First-principles data

Compound  Case  Method  Remark  Result
Cu(111) (clean surface)  reaction Ru(dmbd)(CO)3 → Ru(CO)3* + dmbd* (Ru(dmbd)(CO)3 = tricarbonyl(2,3-dimethylbutadiene)ruthenium) at a full inhibitor layer of butylphosphonic acid (bound by BuPO3H2 → PC4H10O3* + ½ H2; 5.4 per nm²), 1.48 nm² periodic slab, gas held at 10 Pa  transition-state theory on rev-vdW-DF2//r²SCAN+rVV10  not checked against measurements; a surface atom is drawn up, over an unknown barrier; from a constrained structure, not a true saddle; its electronic state is in doubt; the top may be a constrained point on the way into the layer; with estimated vibrations  Arrhenius activation energy of the reaction from the adsorbed state (250 °C) 3.65 eV; log10 of the rate constant of the reaction from the adsorbed state in s⁻¹ (250 °C) -24.1; log10 of the reaction probability per collision (250 °C) -39.9
elementary step CH₃C* + O* → CH₂C* + OH* on Rh(211)  -  RPBE//rev-vdW-DF2  -  activation barrier from the separately adsorbed reactants 1.10 eV
gas-phase dissociative ionization e⁻ + AsH2(NEtMe) → AsH(NEtMe)⁺ + H + 2 e⁻  -  ωB97M-V//ωB97X-D3(BJ)  not checked against measurements  thermochemical threshold energy at 0 K 9.48 eV
Si₃N₄(0001) (β phase, NH₂: 6.0 nm⁻², NH: 6.0 nm⁻²)  surface N atom (bonded to 2 H and Si, and to Zr of the adsorbate; donating an H bond to N; 0.1 Å above the adsorbate-free surface's top heavy atom; one of 3 alike) beside the adsorbed product of the step N-ZrCl3* + NH3 → N-ZrCl2(NH2)* + HCl (earlier: ZrCl4 binds at N-H and loses Cl as HCl), coverage = 0.67/nm2  PBEsol ΔSCF on r²SCAN+rVV10 geometries  its lab check passed, but had no case like this; the product may have lower forms  core-level N 1s binding energy (from the vacuum level of the adsorbate-free surface, calibrated to one measured line) 402.17 eV; core-level N 1s binding-energy shift (relative to the substrate's own line) 1.62 eV
amorphous In-Ga-Zn oxide (In:Ga:Zn = 2:1:2)  O atom (bonded to 3 In and 1 Zn at 2.11 to 2.22 Å), defect-free, quenched sample 3  r²SCAN with semicore states  such values missed their lab check; a learned potential made the glass  quadrupole coupling C_Q of ¹⁷O 3.31 MHz
two-atom system of uncharged Ca and Pt in free space  lowest-energy electronic solution found, vs. two non-interacting atoms  scalar-relativistic r²SCAN  not checked against measurements; lacks spin-orbit coupling, which matters here  interaction energy (1.6 Å apart) 4.379 eV; interaction energy (1.8 Å apart) -1.384 eV; interaction energy (2 Å apart) -3.578 eV
an isolated pair of neutral Ne and Sr atoms  lowest electronic state found, the interaction energy over the bare nuclei's repulsion  scalar-relativistic r²SCAN  not checked against measurements  screening function (0.5 Å apart) 0.0733; screening function (0.6 Å apart) 0.0514; screening function (0.7 Å apart) 0.0351; screening function (0.8 Å apart) 0.0242; screening function (0.9 Å apart) 0.0172; screening function (1 Å apart) 0.0126
a-In–Ga–Zn–O with cation ratio In:Ga:Zn = 5:1:6  O atom (bonded to 4 In at 2.06 to 2.29 Å), quenched structure 1, no defects  r²SCAN  such values missed their lab check; a learned potential made the glass  quadrupole coupling C_Q of ¹⁷O 2.67 MHz; field-gradient asymmetry η 0.41
pristine TiN(100)  HfCl4 adsorbed on a full inhibitor layer of butanal (bound by butanal → C4H7O* + ½ H2; 5.6 per nm²), 1.78 nm² of surface per supercell  rev-vdW-DF2//r²SCAN+rVV10  not checked against measurements; its electronic state is in doubt  molecular adsorption energy (negative if bound) -0.36 eV
gas-phase reaction Al(iPr-amd)(CH3)2 → Al(CH3)3 + CH3CH(CH3)NCNCH(CH3)CH3  iPr-amd: N,N'-diisopropylacetamidinate  ωB97M-V//PBE0-D3(BJ)  this method missed its lab check on main-group barriers; the saddle lies below the separated products; a bond opens before this saddle, over an unknown barrier  activation enthalpy at 298 K (one step) 252.6 kJ/mol
cubic Y₂O₃  V(Y)–F(O) pair, charge -2, on the Y site with 6 O at 2.28 Å, atom: O with 3 Y at 2.13 to 2.24 Å, 2.6 Å from the defect  HSE06 ΔSCF on r²SCAN geometries  such values missed their lab check  core-level O 1s binding-energy shift (relative to the perfect crystal) -1.33 eV
clean Si₀.₅Ge₀.₅(100)-p(2×2) with buckled dimers  F atom (bonded to C; one of 6 alike) of intact adsorbed hexafluoroacetylacetone (enol), coverage = 0.82/nm2  HSE06 ΔSCF on r²SCAN+rVV10 geometries  its lab check passed, but had no case like this; one random arrangement of the alloy  core-level F 1s binding energy (from the vacuum level of the adsorbate-free surface, calibrated to one measured line) 692.93 eV